Calculated properties

Formula	Space group	Case	Method	Calculated band gap [eV]	experiment
CsCl-type CsBr	Pm-3m	-	GW (G0W0@PBE)	6.59	band gap = 7.18 eV
B2 CsI	-	-	HSE06@PBE	4.92	band gap = 6.1 eV (CsCl type, mostly low-temperature values)
RbO3Br	R3m	+1% biaxial strain in the (0001) plane	GW (G0W0@PBE)	6.44	-
InAlN2	R-3m	-	DFT-PBEsol	1.93	Al0.5In0.5N (alloy, wurtzite, P63mc): optical gap = 2.56 eV (film, sputtered on sapphire, degenerate n-type 10^20-10^21 cm-3, Burstein-Moss shifted)